r2SCAN on HSE06 geometries run on rutile germanium(IV) oxide in P4₂/mnm, Pd-for-Ge substitution, charge -1, spin 1/2, about C2h symmetry, nucleus: Ge with 6 O at 1.80 to 1.92 Å, 3.47 Å from the atom with the most spin, mean of 4 alike finished: ⁷³Ge quadrupolar coupling constant = 34.4 MHz, Voronoi atomic spin population ρ = 0.004 electrons
r2SCAN on HSE06 geometries run on hexagonal lanthanum sesquioxide in P3̄m1, N-for-O substitution adjacent to a Ge-for-La substitution, charge +3, spin 1/2, on the O site with 4 La at a mean 2.39 Å, about C1 symmetry, nucleus: Ge with 3 O at 1.75 to 1.77 Å and 1 N at 1.91 Å, part of the defect, 1.91 Å from the atom with the most spin finished: ⁷³Ge quadrupolar coupling constant = 28.9 MHz, Voronoi atomic spin population ρ = -0.002 electrons